According to TASK on r2SCAN geometries, In2O3 (Ia-3) with Y on 6.25% of the In sites (1.9×10²¹ cm⁻³) (periodic array of neutral dopants, site beside 6 O, at the undoped r2SCAN lattice, site symmetry 2, no spin-orbit coupling) (remark: not checked against measurements; another form is close in energy, and other methods may prefer it) has a calculated occupied–unoccupied gap of the doped cell on the sampled k-grid of 2.886 eV.
At the HSE06 on r2SCAN geometries level, diamond-structure Si (Fd-3m) in which C replaces 1.85% of the atoms (N_C = 9.2×10²⁰ cm⁻³) (periodically repeated neutral dopants, lattice constants fixed at the undoped r2SCAN values, no SOC) (remark: not checked against measurements; other states lie between the host-like edges) shows a calculated occupied–unoccupied gap of the doped cell on the sampled k-grid of 0.931 eV.
According to TASK on r2SCAN geometries, Si3Ge (space group P-4m2) with 4.17% of the Si atoms replaced by N (1.5×10²¹ cm⁻³) (ordered alloy, periodic array of neutral dopants, site beside 4 Si, at the undoped r2SCAN lattice, site symmetry m, no spin-orbit coupling) (remark: not checked against measurements; another form is close in energy, and other methods may prefer it; other states lie between the host-like edges) has a calculated occupied–unoccupied gap of the doped cell on the sampled k-grid of 0.562 eV.
At the TASK on r2SCAN geometries level, SiGe (F-43m) with N on 3.7% of the Ge sites (8.7×10²⁰ cm⁻³) (ordered alloy, periodic array of neutral dopants, at the undoped r2SCAN lattice, site symmetry 3m, no spin-orbit coupling) (remark: not checked against measurements; another form is close in energy, and other methods may prefer it) shows a calculated occupied–unoccupied gap of the doped cell on the sampled k-grid of 0.156 eV.